Calculated properties

Fe$_2$Y$_3$Ge$_4$ in #12 was studied in DFT-r2SCAN, where its nearest neighbours (Fe–Ge) equals 2.38 Å and its nearest neighbours (Y–Ge) equals 2.96 Å.